Q: What does DFT (PBEsol) give for the 2H-aluminum nitride(11-20) surface (thickness t = 7.8 Å) (remark: doubtful: it includes the strain energy of another functional's geometry)?
A: The surface energy γ is 2.4 J/m^2.